Relaxed structures from a DFT study of a Ge vacancy near the interface of SiO2 on Si0.5Ge0.5(001) strained to Si

They can include metastable forms and reference structures, such as a clean host or a free molecule. Learned potentials proposed many of the starting structures, and made any amorphous part.

A periodic cell (Ge43H6O69Si89, charge +2), relaxed in r2SCAN:
207
Lattice="10.8886 0 0 0 10.8886 0 0.5626 0.159 30.5215" pbc="T T T"
O 2.86 8.127 0.174
O 8.424 2.64 0.266
Si 1.321 1.138 0.622
Si 4.333 4.113 0.601
Si 1.663 7.069 0.574
Si 7.292 1.54 0.726
Si 9.044 9.066 0.721
Si 9.512 3.756 0.796
Si 3.988 9.136 0.81
Si 7.385 7.307 0.85
Si 2.711 5.331 1.813
Si 8.359 5.467 1.948
Ge 0.076 8.219 1.923
Ge 5.719 2.814 2.006
Si 2.858 10.864 1.977
Ge 0.168 2.59 2.12
Si 8.215 10.783 2.114
Ge 5.529 7.868 2.357
Ge 4.229 1.414 3.325
Si 1.461 9.568 3.336
Si 1.522 4.095 3.376
Si 7.003 4.211 3.395
Ge 9.688 6.806 3.418
Ge 9.601 1.274 3.487
Si 6.847 9.508 3.531
Ge 5.522 5.813 4.47
Si 2.921 2.821 4.76
Si 8.3 2.807 4.822
Ge 0.157 5.409 4.823
Si 8.346 8.237 4.826
Si 2.768 8.294 4.821
Ge 5.534 0.049 4.867
Ge 0.167 10.864 4.908
Si 4.227 4.311 6.029
Ge 1.573 1.444 6.192
Ge 6.956 1.449 6.221
Si 9.65 4.097 6.226
Ge 1.537 6.835 6.191
Ge 6.956 6.868 6.166
Si 4.163 9.567 6.213
Si 9.64 9.558 6.261
Ge 5.572 2.929 7.538
Si 8.29 0.041 7.637
Ge 0.157 2.788 7.642
Si 8.284 5.446 7.581
Si 2.895 5.488 7.601
Ge 5.586 8.253 7.618
Si 2.839 10.925 7.628
Ge 0.148 8.236 7.651
Ge 4.198 1.475 8.947
Si 1.564 4.133 9.003
Si 6.976 4.15 9.025
Ge 9.632 6.812 8.995
Ge 4.208 6.865 9.04
Si 1.529 9.58 9.039
Si 6.949 9.603 9.027
Ge 9.64 1.402 9.051
Ge 5.556 0.091 10.405
Si 2.89 2.808 10.429
Ge 11.041 5.436 10.421
Si 8.294 8.219 10.384
Si 8.298 2.805 10.456
Ge 5.603 5.469 10.46
Si 2.863 8.257 10.453
Ge 11.024 10.891 10.472
Ge 1.572 1.407 11.829
Ge 1.54 6.825 11.828
Si 9.597 9.521 11.803
Si 4.18 9.641 11.824
Ge 6.915 1.454 11.862
Si 4.228 4.122 11.854
Si 9.668 4.12 11.851
Ge 7.007 6.859 11.855
Si 2.912 5.458 13.249
Ge 10.956 8.154 13.208
Ge 5.588 8.304 13.187
Si 8.219 10.846 13.167
Ge 11.07 2.771 13.252
Si 8.348 5.46 13.28
Si 2.871 10.939 13.314
Ge 5.559 2.837 13.374
Ge 9.602 1.293 14.488
Si 1.464 9.487 14.537
Si 1.597 4.113 14.643
Ge 4.271 6.901 14.612
Si 7.025 4.189 14.733
Si 6.92 9.576 14.671
Ge 4.174 1.431 14.822
Ge 9.646 6.814 14.759
Si 10.933 10.756 15.853
Si 8.377 2.694 15.967
Si 2.801 8.21 15.962
Ge 11.13 5.408 16.093
Ge 5.819 5.753 16.11
Si 8.264 8.263 16.088
Si 3.016 3.023 16.232
Ge 5.614 10.915 16.183
O 1.075 0.931 16.547
Si 10.082 3.634 17.254
Si 7.316 1.195 17.424
Si 4.238 4.634 17.358
Si 1.832 6.614 17.389
Si 3.979 9.626 17.369
Si 9.446 9.779 17.378
Si 0.798 2.012 17.731
O 2.291 2.675 17.712
Ge 6.954 7.2 17.784
O 3.076 5.673 17.891
O 8.415 10.957 17.899
H 3.059 10.584 18.043
O 5.034 4.008 18.623
H 9.648 4.039 18.601
O 6.81 2.035 18.72
O 1.115 7.24 18.7
O 10.007 8.986 18.694
Si 5.344 8.569 18.903
O 11.199 1.178 19.026
Si 6.33 3.429 19.396
O 7.56 4.495 19.412
O 9.606 6.438 19.456
Si 10.649 7.692 19.453
Si 8.033 6.039 19.673
O 5.943 9.868 19.723
O 4.782 7.526 20.039
Si 10.932 1.23 20.628
O 5.853 3.133 20.889
O 11.067 8.147 20.94
O 9.348 1.18 21.016
O 0.689 2.619 21.102
Si 5.652 10.42 21.232
O 4.666 0.804 21.282
O 7.769 6.327 21.256
O 0.72 10.781 21.259
O 3.267 2.98 21.505
Si 4.722 2.357 21.745
Si 4.585 7.669 21.653
O 7.056 10.894 21.843
O 1.589 4.98 21.86
Si 10.954 9.442 21.909
Si 1.78 3.36 22.03
O 3.059 7.267 21.989
O 4.948 9.203 22.047
Si 8.608 0.248 22.134
O 9.371 9.709 22.147
O 5.545 6.674 22.479
Si 7.038 6.102 22.697
Si 2.342 6.063 22.798
O 7.012 4.541 23.151
O 5.219 2.533 23.278
O 0.795 9.15 23.31
O 1.479 2.83 23.523
O 8.732 0.935 23.584
O 3.482 5.201 23.565
O 1.371 6.674 23.929
O 7.734 6.95 23.888
Si 6.223 3.494 24.118
H 1.955 3.201 24.273
Si 0.691 8.033 24.472
O 10.054 7.696 24.798
Si 8.083 1.179 25.034
O 7.205 2.54 24.979
Si 3.914 5.089 25.106
O 5.356 4.374 25.174
Si 8.607 7.184 25.229
O 7.178 10.778 25.479
O 2.765 4.144 25.767
O 3.977 6.556 25.77
O 1.393 8.58 25.807
O 8.722 5.772 26.041
O 9.314 1.4 26.063
O 7.984 8.334 26.197
O 5.454 8.75 26.223
Si 6.886 9.498 26.441
H 2.828 10.568 26.454
O 0.78 2.638 26.662
Si 4.538 7.579 26.89
Si 2.162 9.373 26.981
Si 2.067 3.519 27.078
Si 10.181 2.192 27.159
O 9.403 3.575 27.528
Si 8.998 5.151 27.508
O 3.281 8.338 27.59
O 3.152 2.575 27.814
O 5.387 6.657 27.935
O 5.446 3.918 27.975
O 1.682 4.755 28.045
O 6.904 10.076 27.969
O 1.099 9.848 28.125
O 10.22 6.009 28.189
O 10.398 1.138 28.393
O 7.648 5.32 28.386
O 5.211 1.203 28.474
Si 4.565 2.685 28.575
Si 6.049 5.32 28.567
Si 0.636 5.505 29.007
Si 10.997 10.685 29.085
Si 6.208 10.975 29.106
O 9.834 9.694 29.672
O 1.444 6.699 29.756
O 7.322 0.938 29.916
H 2.368 2.114 30.037
H 7.46 7.3 29.985
O 4.336 3.083 30.141
O 10.987 4.429 30.085
O 5.437 9.957 30.131
O 5.704 5.331 30.167
O 0.871 0.204 30.468

A periodic cell (Ge43H6O69Si89, charge +3, net moment 1 μB), relaxed in r2SCAN:
207
Lattice="10.8886 0 0 0 10.8886 0 0.5626 0.159 30.5215" pbc="T T T"
O 2.86 8.109 0.172
O 8.414 2.637 0.26
Si 1.66 7.042 0.541
Si 1.31 1.145 0.614
Si 4.342 4.078 0.571
Si 7.292 1.53 0.722
Si 9.044 9.053 0.723
Si 9.498 3.754 0.792
Si 3.976 9.136 0.791
Si 7.372 7.298 0.864
Si 2.702 5.287 1.752
Ge 0.088 8.195 1.915
Ge 5.72 2.802 2.007
Si 8.347 5.459 1.96
Si 2.86 10.873 1.962
Ge 0.154 2.584 2.119
Si 8.22 10.773 2.113
Ge 5.515 7.899 2.376
Ge 4.239 1.403 3.328
Si 1.483 9.553 3.315
Si 1.527 4.072 3.356
Si 6.994 4.204 3.402
Ge 9.696 6.797 3.415
Ge 9.607 1.261 3.484
Si 6.859 9.51 3.541
Ge 5.518 5.82 4.485
Si 2.929 2.821 4.761
Si 8.311 2.807 4.821
Ge 0.18 5.404 4.82
Si 8.363 8.232 4.84
Si 2.806 8.332 4.84
Ge 5.554 0.058 4.879
Ge 0.188 10.846 4.903
Si 4.241 4.302 6.034
Ge 1.588 1.438 6.191
Ge 6.978 1.45 6.231
Si 9.667 4.1 6.223
Ge 1.568 6.825 6.184
Ge 6.967 6.864 6.171
Si 4.188 9.594 6.243
Si 9.662 9.547 6.268
Ge 5.593 2.929 7.546
Ge 0.172 2.781 7.645
Si 2.917 5.479 7.608
Si 8.303 5.45 7.591
Ge 5.603 8.252 7.633
Si 8.312 10.925 7.643
Si 2.853 0.046 7.652
Ge 0.179 8.223 7.652
Ge 4.214 1.488 8.955
Si 1.576 4.13 9.002
Si 6.994 4.151 9.032
Ge 9.654 6.812 9.003
Ge 4.223 6.862 9.047
Si 1.545 9.575 9.047
Si 6.967 9.602 9.031
Ge 9.656 1.401 9.058
Ge 5.572 0.089 10.423
Ge 11.062 5.434 10.438
Si 8.314 8.217 10.402
Si 2.906 2.812 10.452
Si 8.313 2.803 10.467
Ge 5.623 5.469 10.473
Si 2.878 8.251 10.469
Ge 11.042 10.887 10.482
Ge 1.581 1.407 11.835
Ge 1.554 6.821 11.843
Si 9.614 9.525 11.814
Si 4.191 9.643 11.831
Ge 6.926 1.458 11.872
Si 4.242 4.13 11.866
Si 9.682 4.119 11.858
Ge 7.019 6.861 11.866
Ge 10.969 8.153 13.23
Ge 5.6 8.301 13.218
Si 8.234 10.848 13.185
Ge 11.082 2.768 13.282
Si 2.926 5.458 13.278
Si 8.364 5.457 13.305
Si 2.882 10.938 13.338
Ge 5.572 2.838 13.396
Ge 9.608 1.299 14.509
Ge 4.274 6.903 14.635
Si 1.473 9.489 14.553
Si 1.606 4.113 14.661
Si 6.934 9.586 14.684
Ge 4.177 1.439 14.833
Si 7.034 4.192 14.754
Ge 9.657 6.814 14.777
Si 10.942 10.758 15.881
Si 8.389 2.697 16.002
Si 2.807 8.214 15.991
Ge 11.143 5.407 16.128
Ge 5.829 5.757 16.14
Si 8.275 8.269 16.119
Ge 5.626 10.921 16.206
Si 3.026 3.027 16.269
O 1.082 0.95 16.548
Si 10.092 3.638 17.291
Si 4.248 4.64 17.392
Si 1.841 6.62 17.425
Si 3.991 9.632 17.383
Si 9.458 9.784 17.414
Si 7.324 1.198 17.456
O 2.3 2.672 17.74
Si 0.808 2.005 17.759
Ge 6.97 7.195 17.805
O 3.086 5.68 17.917
O 8.421 10.958 17.922
H 3.077 10.589 18.068
O 5.043 4.01 18.65
H 9.671 4.04 18.642
O 6.809 2.033 18.745
O 1.121 7.246 18.729
O 10.014 8.985 18.723
Si 5.355 8.568 18.923
O 11.201 1.149 19.032
Si 6.337 3.427 19.428
O 7.571 4.489 19.421
O 9.612 6.437 19.471
Si 10.654 7.692 19.489
Si 8.045 6.028 19.701
O 5.946 9.87 19.73
O 4.782 7.522 20.041
Si 10.94 1.218 20.643
O 5.86 3.133 20.917
O 9.356 1.172 21.023
O 11.07 8.143 20.973
O 0.703 2.613 21.085
Si 5.657 10.416 21.247
O 4.673 0.802 21.291
O 7.773 6.316 21.274
O 0.731 10.774 21.276
O 3.273 2.975 21.516
Si 4.582 7.661 21.661
Si 4.725 2.351 21.768
O 7.065 10.883 21.847
O 1.59 4.975 21.853
Si 10.964 9.441 21.942
Si 1.782 3.356 22.029
O 3.055 7.262 21.988
Si 8.614 0.247 22.149
O 4.951 9.194 22.05
O 9.382 9.711 22.175
O 5.54 6.659 22.475
Si 7.031 6.09 22.715
Si 2.341 6.055 22.798
O 7.009 4.531 23.171
O 5.221 2.518 23.299
O 0.809 9.148 23.338
O 1.464 2.825 23.517
O 8.724 0.949 23.589
O 3.482 5.191 23.562
O 1.375 6.662 23.932
O 7.717 6.952 23.895
Si 6.22 3.484 24.141
H 1.927 3.195 24.275
Si 0.692 8.015 24.486
O 10.05 7.673 24.784
Si 8.08 1.172 25.046
O 7.2 2.534 25.008
Si 3.906 5.086 25.106
O 5.345 4.367 25.186
Si 8.606 7.169 25.228
O 7.182 10.764 25.482
O 2.749 4.151 25.768
O 3.975 6.556 25.763
O 1.377 8.544 25.836
O 8.713 5.748 26.026
O 9.317 1.379 26.07
O 7.996 8.318 26.204
O 5.464 8.738 26.23
Si 6.898 9.482 26.443
H 2.816 10.546 26.444
O 0.782 2.623 26.665
Si 4.543 7.569 26.888
Si 2.161 9.354 26.988
Si 2.071 3.502 27.077
Si 10.184 2.176 27.161
O 9.401 3.557 27.529
Si 8.999 5.133 27.492
O 3.29 8.328 27.597
O 3.167 2.554 27.789
O 5.387 6.635 27.928
O 5.466 3.895 27.962
O 6.93 10.053 27.975
O 1.693 4.719 28.073
O 1.111 9.834 28.144
O 10.228 5.992 28.155
O 10.403 1.126 28.401
O 5.228 1.178 28.442
O 7.659 5.314 28.383
Si 4.582 2.659 28.546
Si 6.059 5.301 28.551
Si 0.632 5.499 28.992
Si 11 10.673 29.089
Si 6.216 10.956 29.093
O 1.427 6.715 29.721
O 9.835 9.682 29.68
O 7.315 0.924 29.923
H 2.347 2.13 30.031
H 7.432 7.289 30.006
O 4.357 3.039 30.12
O 10.97 4.455 30.098
O 5.435 9.944 30.12
O 5.716 5.302 30.155
O 0.869 0.195 30.478

A periodic cell (Ge43H6O69Si89, charge +4), relaxed in r2SCAN:
207
Lattice="10.8886 0 0 0 10.8886 0 0.5626 0.159 30.5215" pbc="T T T"
O 2.876 8.093 0.19
O 8.425 2.644 0.267
Si 4.358 4.018 0.534
Si 1.639 7.074 0.528
Si 1.322 1.161 0.602
Si 7.294 1.541 0.713
Si 9.047 9.07 0.707
Si 9.498 3.774 0.791
Si 7.388 7.303 0.826
Si 3.979 9.16 0.766
Si 2.579 5.147 1.647
Ge 0.079 8.213 1.918
Ge 5.731 2.811 2.024
Si 8.346 5.473 1.957
Si 2.86 10.88 1.953
Ge 0.169 2.609 2.105
Si 8.233 10.79 2.107
Ge 5.545 7.943 2.301
Ge 4.239 1.401 3.322
Si 1.488 9.561 3.315
Si 1.531 4.089 3.421
Si 6.997 4.221 3.408
Ge 9.691 6.805 3.415
Ge 9.625 1.279 3.495
Si 6.869 9.516 3.539
Ge 5.494 5.799 4.5
Si 2.942 2.797 4.775
Si 8.314 2.815 4.824
Ge 0.163 5.428 4.84
Si 8.355 8.23 4.836
Ge 5.551 0.054 4.871
Si 2.788 8.338 4.858
Ge 0.19 10.843 4.91
Si 4.238 4.291 6.055
Ge 1.581 1.433 6.204
Ge 6.98 1.446 6.225
Si 9.662 4.102 6.235
Ge 1.565 6.833 6.204
Ge 6.952 6.87 6.175
Si 4.189 9.595 6.246
Si 9.655 9.546 6.269
Ge 0.169 2.784 7.65
Ge 5.593 2.917 7.552
Si 2.912 5.477 7.617
Si 8.291 5.45 7.591
Ge 5.595 8.254 7.638
Si 8.309 10.924 7.641
Si 2.85 0.044 7.656
Ge 0.168 8.229 7.661
Ge 4.213 1.479 8.963
Si 1.572 4.128 9.013
Si 6.991 4.149 9.036
Ge 9.645 6.811 9.008
Si 6.966 9.602 9.035
Ge 9.654 1.399 9.058
Ge 4.221 6.861 9.053
Si 1.543 9.574 9.052
Ge 5.57 0.085 10.426
Ge 11.054 5.431 10.442
Si 8.309 8.217 10.405
Si 2.906 2.81 10.455
Si 8.311 2.798 10.469
Ge 5.62 5.465 10.475
Si 2.875 8.247 10.473
Ge 11.039 10.886 10.484
Ge 1.579 1.406 11.836
Ge 1.549 6.82 11.846
Si 9.613 9.523 11.816
Si 4.189 9.641 11.832
Ge 6.923 1.457 11.873
Si 4.241 4.128 11.869
Si 9.677 4.116 11.86
Ge 7.016 6.857 11.868
Ge 10.964 8.15 13.234
Ge 5.601 8.299 13.226
Si 8.234 10.85 13.184
Ge 11.082 2.766 13.292
Si 2.924 5.458 13.279
Si 8.358 5.45 13.312
Si 2.878 10.933 13.344
Ge 5.571 2.835 13.398
Ge 9.601 1.301 14.513
Ge 4.27 6.905 14.639
Si 1.468 9.488 14.556
Si 1.605 4.116 14.663
Si 6.934 9.593 14.683
Ge 4.17 1.44 14.829
Si 7.029 4.187 14.76
Ge 9.654 6.808 14.778
Si 10.936 10.757 15.886
Si 8.388 2.698 16.016
Si 2.803 8.212 16
Ge 11.142 5.404 16.143
Ge 5.827 5.757 16.145
Si 8.272 8.266 16.124
Ge 5.623 10.922 16.213
Si 3.027 3.027 16.28
O 1.077 0.95 16.547
Si 10.092 3.636 17.306
Si 4.248 4.642 17.409
Si 1.839 6.622 17.439
Si 3.993 9.632 17.383
Si 9.451 9.783 17.427
Si 7.319 1.2 17.467
O 2.3 2.666 17.744
Si 0.808 1.997 17.769
Ge 6.974 7.189 17.81
O 3.084 5.68 17.925
O 8.411 10.955 17.925
H 3.087 10.585 18.086
O 5.043 4.011 18.662
H 9.678 4.037 18.659
O 1.118 7.251 18.737
O 10.01 8.985 18.73
O 6.803 2.032 18.753
Si 5.359 8.569 18.931
O 11.2 1.135 19.033
Si 6.335 3.426 19.442
O 7.572 4.486 19.422
O 9.609 6.437 19.466
Si 10.652 7.693 19.501
Si 8.047 6.02 19.711
O 5.936 9.879 19.728
O 4.784 7.519 20.039
Si 10.941 1.212 20.648
O 5.861 3.132 20.928
O 9.356 1.165 21.019
O 11.063 8.141 20.984
O 0.705 2.61 21.077
O 4.672 0.802 21.3
O 7.773 6.316 21.277
Si 5.654 10.417 21.254
O 0.734 10.769 21.282
O 3.272 2.976 21.517
Si 4.58 7.657 21.662
Si 4.722 2.351 21.779
O 7.067 10.875 21.845
O 1.588 4.973 21.854
Si 1.779 3.354 22.028
O 3.053 7.258 21.979
O 4.95 9.19 22.048
Si 10.965 9.441 21.955
Si 8.614 0.247 22.151
O 9.384 9.713 22.19
O 5.539 6.653 22.472
Si 7.028 6.086 22.717
Si 2.342 6.052 22.796
O 7.012 4.527 23.168
O 5.219 2.519 23.31
O 0.814 9.145 23.348
O 1.459 2.818 23.513
O 8.72 0.964 23.584
O 3.488 5.191 23.558
O 1.386 6.66 23.937
O 7.712 6.95 23.896
Si 6.223 3.486 24.144
H 1.926 3.189 24.269
Si 0.695 8.007 24.49
O 10.054 7.652 24.777
Si 8.081 1.178 25.043
O 7.199 2.538 25.017
Si 3.913 5.095 25.101
O 5.354 4.379 25.186
Si 8.608 7.163 25.223
O 7.19 10.766 25.481
O 2.76 4.157 25.769
O 3.98 6.565 25.761
O 1.365 8.532 25.851
O 8.704 5.744 26.028
O 9.32 1.383 26.067
O 8.008 8.316 26.2
O 5.475 8.747 26.232
Si 6.915 9.481 26.437
H 2.813 10.546 26.413
O 0.784 2.63 26.654
Si 4.548 7.579 26.882
Si 2.166 9.359 26.978
Si 2.074 3.504 27.067
Si 10.187 2.183 27.151
O 9.406 3.56 27.536
Si 8.991 5.131 27.491
O 3.299 8.341 27.596
O 3.163 2.549 27.79
O 5.452 3.905 27.941
O 5.389 6.646 27.93
O 6.966 10.041 27.976
O 1.693 4.717 28.071
O 1.134 9.853 28.148
O 10.218 5.996 28.161
O 10.41 1.141 28.398
O 5.262 1.17 28.358
O 7.652 5.305 28.392
Si 4.6 2.638 28.499
Si 6.05 5.304 28.536
Si 0.629 5.502 28.977
Si 11.013 10.69 29.078
Si 6.229 10.962 29.059
O 1.435 6.716 29.712
O 9.85 9.695 29.67
O 7.3 0.938 29.922
H 2.36 2.156 30.025
H 7.467 7.272 29.965
O 4.423 2.955 30.1
O 10.989 4.473 30.111
O 5.686 5.289 30.145
O 5.413 9.968 30.082
O 0.87 0.218 30.478

A periodic cell (Ge43H6O69Si89, charge +1, net moment 1 μB), relaxed in r2SCAN:
207
Lattice="10.8886 0 0 0 10.8886 0 0.5626 0.159 30.5215" pbc="T T T"
O 2.828 8.166 0.105
O 8.38 2.656 0.277
Si 1.673 7.071 0.54
Si 4.4 4.086 0.565
Si 3.93 9.275 0.615
Si 1.342 1.228 0.721
Si 7.534 7.365 0.716
Si 9.171 9.115 0.739
Si 7.273 1.541 0.777
Si 9.435 3.789 0.849
Si 2.724 5.285 1.702
Ge 5.638 8.151 1.928
Si 8.284 5.51 2.006
Ge 0.16 8.208 1.971
Si 2.846 10.854 2.017
Ge 5.711 2.823 2.062
Si 8.265 10.801 2.129
Ge 0.112 2.634 2.173
Ge 4.227 1.396 3.366
Si 1.55 4.099 3.372
Ge 9.702 6.798 3.427
Si 1.612 9.438 3.427
Si 6.86 4.321 3.469
Si 6.853 9.506 3.48
Ge 9.602 1.284 3.55
Ge 5.279 5.778 4.733
Si 2.899 2.796 4.8
Si 8.245 2.84 4.845
Ge 0.182 5.408 4.848
Si 3.054 8.034 4.812
Si 8.305 8.19 4.824
Ge 0.195 10.781 4.907
Ge 5.532 10.886 4.878
Ge 1.554 1.394 6.21
Ge 6.954 1.409 6.236
Si 9.648 4.09 6.239
Si 4.196 4.182 6.197
Ge 1.585 6.809 6.226
Ge 6.919 6.833 6.211
Si 4.171 9.517 6.255
Si 9.626 9.503 6.261
Ge 5.572 2.822 7.626
Si 8.281 5.425 7.615
Si 2.84 10.879 7.644
Si 8.298 10.891 7.647
Ge 0.146 2.753 7.656
Si 2.857 5.42 7.685
Ge 0.152 8.187 7.652
Ge 5.6 8.242 7.68
Ge 4.18 1.404 9.009
Ge 9.636 6.784 9.024
Ge 9.635 1.368 9.071
Si 1.528 4.081 9.066
Si 6.977 4.108 9.056
Ge 4.204 6.828 9.07
Si 1.516 9.544 9.053
Si 6.964 9.582 9.072
Si 8.303 8.19 10.418
Si 2.881 2.762 10.471
Si 8.299 2.771 10.482
Ge 5.604 5.434 10.485
Ge 11.02 5.4 10.466
Si 2.854 8.223 10.472
Ge 5.551 10.93 10.455
Ge 11.025 10.86 10.489
Si 9.604 9.496 11.832
Ge 1.562 1.367 11.868
Ge 6.912 1.424 11.889
Si 4.222 4.091 11.88
Si 9.657 4.082 11.893
Ge 1.536 6.791 11.854
Ge 7.008 6.827 11.879
Si 4.174 9.595 11.86
Ge 10.959 8.127 13.231
Ge 5.586 8.264 13.215
Si 8.219 10.821 13.188
Ge 11.067 2.74 13.282
Si 2.91 5.43 13.274
Si 8.341 5.43 13.309
Si 2.868 10.901 13.342
Ge 5.56 2.812 13.395
Ge 9.601 1.261 14.517
Ge 4.271 6.865 14.638
Si 1.464 9.452 14.568
Si 1.593 4.087 14.666
Si 6.92 9.552 14.685
Ge 4.174 1.406 14.838
Si 7.021 4.16 14.763
Ge 9.645 6.788 14.78
Si 10.937 10.731 15.875
Si 8.378 2.67 15.989
Si 2.805 8.18 15.984
Ge 11.132 5.391 16.115
Ge 5.819 5.726 16.137
Si 8.27 8.248 16.1
Si 3.025 3.005 16.238
Ge 5.62 10.896 16.196
O 1.085 0.91 16.56
Si 10.086 3.614 17.271
Si 7.319 1.172 17.442
Si 4.239 4.61 17.377
Si 1.836 6.59 17.412
Si 3.98 9.611 17.375
Si 9.448 9.761 17.393
Si 0.811 2.001 17.732
O 2.304 2.657 17.724
Ge 6.954 7.188 17.79
O 3.075 5.644 17.921
O 8.418 10.936 17.926
H 3.065 10.568 18.059
O 5.024 3.976 18.65
H 9.663 4.004 18.627
O 6.812 2.01 18.742
O 1.123 7.221 18.727
O 10.006 8.966 18.714
Si 5.344 8.557 18.902
O 11.227 1.175 19.038
Si 6.331 3.408 19.407
O 7.558 4.478 19.422
O 9.61 6.414 19.465
Si 10.649 7.671 19.466
Si 8.03 6.026 19.665
O 5.946 9.849 19.735
O 4.763 7.521 20.039
Si 10.947 1.218 20.631
O 5.864 3.113 20.906
O 9.357 1.16 20.991
O 11.058 8.128 20.958
O 0.697 2.596 21.146
O 7.764 6.33 21.247
Si 5.66 10.399 21.241
O 4.675 0.785 21.304
O 0.732 10.765 21.256
O 3.278 2.961 21.533
Si 4.574 7.657 21.651
Si 4.736 2.338 21.762
O 7.067 10.872 21.849
O 1.601 4.962 21.884
Si 10.965 9.433 21.913
O 3.049 7.263 22.001
Si 8.619 0.247 22.125
Si 1.793 3.344 22.06
O 4.955 9.183 22.059
O 9.387 9.712 22.174
O 5.528 6.644 22.463
Si 7.029 6.1 22.683
Si 2.341 6.058 22.817
O 7.024 4.541 23.143
O 5.241 2.516 23.292
O 0.828 9.151 23.306
O 8.746 0.983 23.549
O 1.505 2.828 23.562
O 3.482 5.217 23.602
O 1.359 6.667 23.939
O 7.703 6.971 23.869
Si 6.238 3.497 24.117
H 1.958 3.232 24.308
Si 0.684 8.036 24.464
O 10.032 7.723 24.734
Si 8.118 1.207 25.011
O 7.233 2.563 24.983
Si 3.942 5.125 25.138
O 5.367 4.377 25.162
Si 8.599 7.201 25.194
O 7.23 10.795 25.442
O 2.777 4.231 25.836
O 4.068 6.598 25.78
O 1.358 8.567 25.817
O 9.365 1.419 26.02
O 8.734 5.783 25.986
O 7.992 8.341 26.182
O 5.477 8.835 26.228
H 2.833 10.567 26.321
Si 6.931 9.539 26.432
O 0.805 2.675 26.647
Si 4.575 7.655 26.897
Si 2.167 9.411 26.93
Si 10.202 2.225 27.131
Si 2.08 3.546 27.119
O 9.398 3.595 27.48
Si 9.004 5.171 27.459
O 3.286 8.39 27.554
O 3.174 2.583 27.816
O 5.362 4.099 27.882
O 6.997 10.135 27.95
O 5.43 6.794 27.984
O 1.665 4.717 28.147
O 10.232 6.021 28.125
O 1.138 9.949 28.066
O 5.42 1.374 28.198
O 7.649 5.348 28.322
O 10.401 1.194 28.377
Si 4.639 2.763 28.468
Si 6.059 5.413 28.555
Si 6.206 0.194 28.992
Si 0.596 5.534 29.033
Si 11.067 10.772 29.068
O 1.395 6.761 29.727
O 9.948 9.767 29.694
H 7.807 7.259 29.812
O 5.16 10.155 29.829
O 7.24 0.934 29.99
O 4.53 3.031 30.064
O 10.875 4.534 30.139
O 5.769 5.343 30.159
H 2.511 2.299 30.275
O 0.997 0.334 30.388
